First-principles data

| Crystal | Symmetry | Theory | Electronic DOS in a window of about ±0.2 eV centered on the Fermi energy [states/eV per atom] | Average Fermi velocity [10⁵ m/s] |
|---|---|---|---|---|
| HgCdSb | F-43m | MS2 | 0.512 | 8.972 |